crystal, symmetry, system, functional, remark, result
gaseous BiMe3⁺, -, "doublet, cation of: trimethylbismuth", ωB97X-D3(BJ), -, Hirshfeld charge on Bi 0.70 e; Hirshfeld fragment charge per coordinated methyl group 0.10 e; Hirshfeld N_α − N_β for the Bi atom 0.62; Hirshfeld ρ_s per Me ligand 0.13
(111) surface of copper with one adatom, -, "reaction Cu* + H(Me2amd)(g) → Cu(Me2amd)* + 0.5 H2(g) (Me2amd = N,N'-dimethylacetamidinate) at the added Cu atom (originally bonded to 3 Cu), lateral cell area of 1.37 nm²", r2SCAN+rVV10, not checked against measurements, ΔE_rxn for the ligand-uptake step -1.20 eV
reaction Ru(acac)3* → Ru(acac)2* + acac* on Ru(0001) precovered with 3.8 NH per nm², -, "1.59 nm² cell, acac: acetylacetonate", harmonic transition-state theory on rev-vdW-DF2, "this method missed its lab check on clean surfaces' barriers; the barrier may be too high, as the path starts above the reactants' lowest state; any barrier to entering the layer is left out; DFT didn't follow the whole path; may be too fast, as any rise to the separated fragments isn't counted", "log10 of the reactive sticking coefficient at 300 °C, neglecting site blocking by the layer 0.0"
diffusion of the Al self-interstitial along the coincidence interface of Al3Sc(111) with Ti(0001), -, "1:4 lattice match, 0° rotation, strains of -1.6% and -1.6% in Ti", DFT-PBEsol, "the same calculation in r2SCAN missed its lab check; an idealized interface; metastable, as the host can rebuild around the defect", defect segregation energy with respect to bulk Al3Sc (negative = bound) -0.80 eV
CHNH2 on Al-terminated gamma-TiAl(110), -, -, optB88-vdW//rev-vdW-DF2, the same calculation in rev-vdW-DF2 missed its lab check, "formation energy (gas-phase references: CH4, NH3, H2) 1.04 eV"
amorphous In-Ga-Zn oxide (In:Ga:Zn = 1:3:6), -, "Ga atom (neighbours O at 1.80, 1.82, 1.85 and 2.01 Å; nearest metal Zn at 2.87 Å; 2.4 Å from the defect) at interstitial H (charge +1; as a hydroxyl; nearest metals Ga at 2.4 Å, In at 2.6 Å, In at 2.6 Å, Zn at 2.7 Å and Zn at 2.9 Å)", LAK on r2SCAN geometries, such values missed their lab check; a learned potential made the glass, quadrupole interaction constant C_Q of the ⁷¹Ga nucleus 29.8 MHz; asymmetry parameter of the nuclear quadrupole interaction 0.27
amorphous SiO2 surface carrying 4.1 × 10¹⁴ OH/cm², -, "band of the bend of OH bonded to Si (the highest in wavenumber of 4 such; one mode per cell), lateral cell size 1.5 nm²", rev-vdW-DF2, "not checked against measurements; one small patch, and a learned potential made the glass", infrared intensity per cell for polarization perpendicular to the surface 24 km/mol
monoclinic zirconium dioxide, -, Cu substitutional on Zr, DFT-r2SCAN, this charge state isn't settled, "Q_Bader(Cu), q = -1 1.45 e"
a-Si3N4 with 4.3 NH2/nm² and 4.3 NH/nm², -, "etch step (*N)Si(OH)3 + H2O(g) → *NH + Si(OH)4(g) (H2O breaking the last Si-N back bond; once the site has reacted with 2 H2O), reacting Si initially has nearest neighbors O at 1.62, 1.64 and 1.64 Å and N at 1.75 Å and loses its bond to the one at 1.75 Å, 1.16 nm² cell", HSE06-D3(BJ)//r2SCAN+rVV10, "r2SCAN+rVV10 missed its lab check on barriers; its edge-sharing tetrahedra may be unusually reactive; one patch of a glass that a learned potential made; one site of one small amorphous model; the surface is metastable, as it has a lower form", E(TS) − E(adsorbed reactants) 1.68 eV; ΔE‡ measured from the separated reactants 1.20 eV; reverse activation energy relative to the adsorbed products 2.25 eV
molybdenum, Im-3m, "free-standing 2.9 nm thick (110) film, 13-atomic-layer slab, ordered H adsorption on the top side at 7.1 × 10¹⁴ atoms/cm², conduction along [1-1-1] at 300 K, site-projected within atomic spheres", DFT-r2SCAN, -, layer-resolved ballistic conductance fraction (layer 6 from the top) 7.2 %; layer-resolved ballistic conductance fraction (layer 7 from the top) 7.1 %; layer-resolved ballistic conductance fraction (layer 8 from the top) 7.3 %; layer-resolved ballistic conductance fraction (layer 9 from the top) 7.0 %; layer-resolved ballistic conductance fraction (layer 10 from the top) 7.0 %; layer-resolved ballistic conductance fraction (layer 11 from the top) 6.9 %
reaction Al(N(CH3)2)(Cp)* → Al(N(CH3)2)* + (Cp)* on Al-terminated RuAl(100), -, -, rev-vdW-DF2, this method puts whole depositions too far uphill, ΔE of reaction with adsorbates at infinite separation 0.08 eV
atomic H adsorbate on Si(111) capped with one Cl per top Si atom, -, coverage of 0.87 nm⁻², r2SCAN+rVV10, "at best metastable, as a reacted form is lower in r2SCAN+rVV10; a bond of the surface opens", "surface preparation energy (distortion to the adsorption geometry) 1.61 eV; interaction energy of the deformed adsorbate and surface -2.16 eV; E_ads,nl (nonlocal dispersion part of the adsorption energy) -0.04 eV; ΔZPE_ads 0.20 eV; top harmonic vibrational wavenumber of the adsorbate 2047 cm-1"
one added water molecule (whole or as two hydroxyls) in amorphous Ga-Zn oxide (Ga:Zn = 1:5), -, "at a site beside a void where it rests at charge 0 as two hydroxyls, with O bonded to Ga at 1.89 Å, Zn at 1.98 Å, and O bonded to Zn at 1.95 Å, Zn at 2.02 Å, Zn at 2.11 Å, Fermi level at the conduction band minimum, against water vapour", DFT-HSE06, "a learned potential made the glass; not checked against measurements, and a related check on crystals missed; without dispersion; one site in one model", E^f (q = 0) -1.73 eV
gas-phase reaction ZnCl(SMe) → ZnCl + SMe, -, -, PBE0-D3(BJ), not checked against measurements, bond dissociation enthalpy (BDE) at 298 K 309.2 kJ/mol; entropy of reaction at 298 K and 1 bar 145 J/(mol K)
the gas-phase ion-pair formation e⁻ + MgH(NMe2) → Mg(NMe2)⁺ + H⁻ + e⁻, -, -, r2SCAN-D4//ωB97X-D3(BJ), not checked against measurements; a ground state's spin is unsure, thermochemical threshold at 0 K 8.86 eV
4H-silicon carbide, -, "interstitial Cl diffusion, path: the lowest for long-range travel within one plane, charge -1", DFT-PBEsol, a rival form or path lies close; not checked against measurements, "migration volume ΔV_m = ∂E_m/∂P 1.3 Å^3; biaxial strain sensitivity of the activation energy for migration, (001) plane, tension positive -8 meV/%; (∂E_m/∂ε)_min over orientations, uniaxial stress along [100], tension positive -21 meV/%; maximum strain derivative of the migration barrier over orientations, uniaxial stress along [100] (tensile strain positive) 32 meV/%"